RuNiAl2 (P4/mmm), -1.5% uniaxial strain along [100], other dimensions held by PET-OMat-S (machine-learned potential) (remark: without LO-TO splitting) -> highest Γ-point phonon frequency 382 cm⁻¹